HNMe2 adsorbed on bare Ru(0001), coverage 0.99 per nm², intact; rev-vdW-DF2 (remark: the same calculation in r2SCAN+rVV10 missed its lab check); adsorption energy (negative if bound) -1.41 eV
periclase (MgO), B_Mg, charge +1, atom: Mg with 6 O at 2.00 to 2.17 Å and 1 B at 2.44 Å, 2.4 Å from the defect; PBEsol ΔSCF on r2SCAN geometries (remark: such values missed their lab check, which had only other elements; the frozen core may make Mg's shifts 10 to 20% too large); core-level Mg 2p binding-energy shift (relative to the perfect crystal) 0.75 eV
w-Al₀.₇₅Sc₀.₂₅N:B with B at 8.33% of cation sites, σ = 0, single SQS configuration, Al₃₂Sc₁₂B₄N₄₈; HSE06; longitudinal sound speed along c at open circuit 9.36 km/s
bare Co(0001) surface, HfCl4 adsorbed on a full inhibitor layer of 3-hexyne (bound by hexyne → C6H9* + ½ H2; 3.4 per nm²), slab cell with a surface area of 1.47 nm²; optB88-vdW//r2SCAN+rVV10 (remark: not checked against measurements); molecular adsorption energy (negative if bound) -0.53 eV
InGaZnO₄ (amorphous, low density, 4.75 g/cm³), In atom (neighbours O at 2.05, 2.07, 2.10, 2.17 and 2.35 Å; nearest metal Zn at 2.91 Å; 4.66 Å from the defect) at interstitial H (charge 0; as H on metal; nearest metals Zn at 1.7 Å, Ga at 2.0 Å, Zn at 3.3 Å, Zn at 3.7 Å and In at 3.7 Å); LAK on r2SCAN geometries (remark: a learned potential made the glass; the structure isn't a minimum in HSE06; the isotropic part lacks core polarization; this form is never the stable one in HSE06); isotropic ¹¹⁵In hyperfine coupling -59.9 MHz; principal ¹¹⁵In hyperfine value (smallest in size) -57.5 MHz; principal ¹¹⁵In hyperfine value (middle in size) -59.9 MHz; principal ¹¹⁵In hyperfine value (largest in size) -62.4 MHz
mono-F-terminated Si(100)-(2×1) (one F bonded to each dimer atom), etch step F2(g) → F (on a further Si) + F (on a further Si and a further Si), with the surface's Si-Si parted (the first reaction of F2 near the Si-Si back bond of (*Si)SiF3; once the site has reacted with 2 F2), A = 1.18 nm² per surface cell; r2SCAN+rVV10 (remark: this method missed its lab check on barriers; a lower path may exist; another bond may react more easily; the saddle may be that of another motion); activation barrier (from the adsorbed state) 0.08 eV; transition-state energy (relative to the separated reactants) -0.07 eV; reverse barrier 5.80 eV; overall barrier (largest rise from any state to a later one) 0.08 eV
tetragonal (P42/nmc) HfO₂:Mg with Mg at a cation-site fraction of 3.12% and compensating V_O at an O-site fraction of 1.56%, epitaxially strained to the (111) plane of the polar phase at -3% biaxial strain, in its own lowest-energy orientation, single Hf₃₁MgO₆₃ SQS; r²SCAN (remark: the same calculation in r2SCAN+rVV10 missed its lab check; the tetragonal cell is distorted, and is tetragonal only on average); energy relative to the polar Pca21 film -19.6 meV per formula unit
O-vacancy defect near the interface between Al₂O₃ and Al₀.₂₅Ga₀.₇₅N(0001), 4.7 Å from the N-face Al₀.₂₅Ga₀.₇₅N (000-1) interface (interface 2) into the amorphous Al₂O₃, bonded to 3 Al; r²SCAN (remark: one site in one model; shallow levels aren't counted; a lower structure may be missing); stable charge with the Fermi level at the VBM of Al0.25Ga0.75N 2 e; stable charge with the Fermi level at the CBM of Al0.25Ga0.75N 0.00 e
monoclinic HfO₂ (No. 14), Va_O, O site with Hf coordination number 4 and average bond distance 2.20 Å, supercell moment 0 μB for charge 0, 1 μB for charge -1; DD-r2SCAN (remark: the host also self-traps holes; such values missed their lab check); vertical emission energy if radiative (hole capture at charge -1) 4.98 eV; vertical photoionization energy (hole release from charge 0) 6.57 eV
tetragonal (P42/nmc) Hf₀.₅Zr₀.₅O₂:La with La at a cation-site fraction of 12.5% and compensating V_O at an O-site fraction of 3.12%, epitaxially strained to the (001) plane of the polar phase at -2% biaxial strain, in its own lowest-energy orientation, single Hf₁₄Zr₁₄La₄O₆₂ SQS; r2SCAN+rVV10 (remark: the tetragonal cell is distorted, and is tetragonal only on average); mean Born effective charge of La 4.24 e; mean Born effective charge of Hf 5.23 e; mean Born effective charge of Zr 5.39 e; mean Born effective charge of O -2.67 e
monoclinic Ga₂O₃, nearest-neighbor Mg_Ga–N_O pair, ground-state structure at each charge state q; DD-r2SCAN (remark: the supercell may bias an open shell's anisotropy; not checked against measurements); slope of the formation energy with tensile biaxial strain in the (001) plane (charge +3, Fermi level at the valence band top) -67 meV/%; slope of the formation energy with tensile strain under uniaxial stress along [100] (charge +3, Fermi level at the valence band top) 53 meV/%
surface reaction NH₃* + Cl* → NH₂* + HCl* on the Si-terminated (112) surface of tetragonal MoSi₂; harmonic transition-state theory on optB88-vdW//rev-vdW-DF2 (remark: the same calculation in rev-vdW-DF2 missed its lab check on barriers; a lower minimum lies just before the saddle); log10 of the forward rate constant in s⁻¹ (200 °C, per site at unit coverages) 3.3; log10 of the forward rate constant in s⁻¹ (300 °C, per site at unit coverages) 5.2; log10 of the forward rate constant in s⁻¹ (400 °C, per site at unit coverages) 6.6
HfO₂ on SiO₂/Si(110), O atom (bonded to 2 Si at 1.62 to 1.65 Å with an angle of 138°; 3.3 Å from the defect's centre; 0.7 Å into the amorphous SiO2 from the Si/SiO2 interface at the channel's upper face) at a Si dangling bond (backed by three Si, a centre of the Pb family) (charge +1; 1.1 Å into the Si from the Si/SiO2 interface at the channel's upper face) in a stack; HSE06 (remark: one small model of the interface); intrinsic-atomic-orbital (IAO) charge of O (ground state) -0.89 e
FE HfO₂(111) (Pca2_1) between (111)-oriented copper plates with no voltage across them, 6-cation-layer monodomain film, abrupt interfaces, face-centered cubic copper strained to match, cubic fluorite as the polarization reference; r2SCAN+rVV10 (remark: not checked against measurements; the electrode is strained by up to 6.2%; an electrode reconstructed); out-of-plane polarization in the film's middle as a share of the bulk's 94 %
MoCl₄···CH₃OH precursor complex on the gas-phase protolysis pathway to Mo(CH₃O)Cl₃ + HCl, 2S+1 = 3; r2SCAN-D4//ωB97X-D3(BJ) (remark: not checked against measurements); enthalpy at 298 K relative to the separated reactants -71.6 kJ/mol
(101) face of alpha-cristobalite SiO₂ carrying 4.9 hydroxyls per square nanometre as single silanols, C atom (in C6H17HfN2O; bonded to 3 H and C; one of 2 alike) of the adsorbed product of the step O-Hf(NEtMe)3* + H2O → O-Hf(NEtMe)2(OH)* + HNEtMe (earlier: Hf(NEtMe)4 binds at O-H and loses NEtMe as HNEtMe), θ = 0.61 nm⁻²; HSE06 ΔSCF on r2SCAN+rVV10 geometries (remark: not checked against measurements; the product may have lower forms); core-level C 1s binding-energy shift (relative to C bonded to 3 H and C in gaseous Hf(NEtMe)4) -0.42 eV
niobium–cesium neutral-atom pair in isolation, CM-frame energies, classical scattering off the repulsive wall of the lowest electronic state found; scalar-relativistic MP2 (remark: not checked against measurements; less sure, as one determinant describes the pair poorly); momentum-transfer cross section (at 100 eV) 5.79 Å²; momentum-transfer cross section (at 300 eV) 3.63 Å²; momentum-transfer cross section (at 1000 eV) 1.96 Å²; momentum-transfer cross section (at 3000 eV) 1.05 Å²
C at a Σ3(110) twist GB in bcc Mo, A = 0.84 nm² per solute; r²SCAN (remark: not checked against measurements); free-surface segregation energy from an interstitial site in bulk Mo (negative if bound) (solute at its most stable site on either fracture surface) -1.70 eV
amorphous Si₃N₄ with areal densities of 4.3 × 10¹⁴ NH₂/cm² and 4.3 × 10¹⁴ NH/cm², C atom (in CH3O3S; bonded to 3 H and S) of reacted MeSO3H (split into CH3O3S (on Si) and H (on N)), θ = 0.86 nm⁻²; PBEsol ΔSCF on r2SCAN+rVV10 geometries (remark: not checked against measurements; one small patch, and a learned potential made the glass; the surface is metastable, as it has a lower form; other products may be lower); core-level C 1s binding-energy shift (relative to C bonded to 3 H and S in gaseous MeSO3H) -1.47 eV
clean GaN(10-10), etch step *GaCl + Cl2(g) → *GaCl-Cl + Cl (on 1 N) (Cl2 splitting its Cl-Cl bond; once the site has reacted with 1 Cl2), A = 0.99 nm² per surface cell; ωB97M-V//r2SCAN+rVV10 (remark: not checked against measurements; a barrierless path may exist; a higher saddle may lie on the way; a lower path may exist; other bonds change too; the product is barely a minimum; the product isn't quite the equation's; the saddle covers only a later part of the step; the saddle covers only part of the step); reverse barrier 0.04 eV
the reaction CH3C(O)NCH* → CH3C(O)NC* + H* on Ir(111); r2SCAN+rVV10//rev-vdW-DF2 (remark: the same calculation in rev-vdW-DF2 missed its lab check; no saddle, as the path falls straight to the products); energy of the proposed path's top above the adsorbed reactant 0.59 eV
one nickel atom incorporated on the platinum sublattice of PtSi at 4.0 Å below the silicon-terminated (011) face, lattice constants ordered b < a < c; rev-vdW-DF2 (remark: this method missed its lab check on pure metals); substitution energy (Ni taken from ferromagnetic solid Ni, Pt returned to solid Pt) 0.31 eV
orthorhombic ScOsB₂ (No. 62), r²SCAN geometry, b < a < c setting; PBEsol + Boltzmann transport with a constant relaxation time (remark: the same calculation in r2SCAN missed its lab check on Hall coefficients for a constant mean free path); ordinary weak-field Hall coefficient at 295 K (negative if electron-like) (field along a) -16.9 ×10⁻¹⁰ m³/C; ordinary weak-field Hall coefficient at 295 K (negative if electron-like) (field along b) -0.045 ×10⁻¹⁰ m³/C; ordinary weak-field Hall coefficient at 295 K (negative if electron-like) (field along c) 0.377 ×10⁻¹⁰ m³/C; ordinary weak-field Hall coefficient at 295 K (negative if electron-like) (averaged over directions) -5.51 ×10⁻¹⁰ m³/C
F-doped amorphous In-Zn-O (one F_O, In:Zn = 1:1), in place of an O atom that was bonded to Zn at 1.87 and 1.95 Å and In at 2.03 Å, Fermi level at the bottom of the conduction band, with 1/2 F₂ and 1/2 O₂ as references; DD-PBE0 (remark: a learned potential made the glass; not checked against measurements; one site in one model); formation energy (charge +1) -1.02 eV; formation energy (charge -1) -0.70 eV